C$_{4}$MnSc$_{3}$(110) surface (Immm) by r²SCAN => surface energy γ 1.80 J/m2
AlCrV(11$\bar{2}$0) surface (P$\bar{3}$m1) by r²SCAN => surface energy γ 2.16 J/m2